Task: estimate the HSE result for an N dangling bond (backed by three Si) near the interface of Si3N4 on Si(111) (5.2 Å into the amorphous Si3N4 from interface 1, total charge 0, reaction: N• + H2 → N-H + H) (remark: one path at one site in one model; not checked against measurements).
Answer: energy of the transition state relative to the neutral passivated site alone and a free H atom 0.54 eV and energy of the final state relative to the neutral passivated site alone and a free H atom 0.22 eV